r²SCAN predicts that the (01-11) surface of TiTaN [P3m1] has an adsorption energy E_ads of F at the r2SCAN level of -2.473 eV. r²SCAN gives Nd2Ni12P7 [P-6] (remark: −1.42 eV on another face) an adsorption energy E_ads of F at the r2SCAN level of -2.33 eV. r²SCAN gives the (100) surface of Zr5Si2Sb2 [Cmce] an adsorption energy E_ads of F at the r2SCAN level of -2.127 eV. r²SCAN gives the (101̄2) facet of HfZr₂N₃ (hafnium zirconium nitride) [P3̄m1] an adsorption energy E_ads of F at the r2SCAN level of -2.776 eV.